First-principles data

Zr₈FeNiCo₂ (space group P422, #89) (1 + 1 superlattice) was studied in DFT (LDA) (remark: doubtful: it includes the strain energy of another functional's geometry), where its formation energy equals -0.3 eV/atom.
Within AM05, Fe₃CuBi₂Sb₂Te₄ (space group Pm, #6) (1 + 1 superlattice) (remark: not the ground state) is found to have a density of states within about 0.4 eV of the Fermi level of 0.956 states/eV per atom, a spin polarisation near the Fermi level of -76.51 % and a largest spin moment on one atom of 2.785 μB.